[r²SCAN] Sr2CaCu (#63): mean atomic volume = 38.4 Å^3/atom
[r2SCAN+rVV10] La4GeP2Se (#10): mean atomic volume = 28.5 Å^3/atom
[r2SCAN+rVV10] Fr2RbSbBr6 (Fm-3m): mean atomic volume = 42.1 Å^3/atom
[r²SCAN] VCrIr2 (P4/mmm): mean atomic volume = 13.6 Å^3/atom
[r²SCAN] MgNi4Sn5 (#12): mean atomic volume = 17.8 Å^3/atom
[r²SCAN] brannerite-type PuTi2O6: mean atomic volume = 12.3 Å^3/atom
[r²SCAN] ordered Mg0.8Zn0.2Pd3 (#123): mean atomic volume = 15.1 Å^3/atom
[r2SCAN+U+rVV10] BiW2O2Cl8 (#2): mean atomic volume = 24.5 Å^3/atom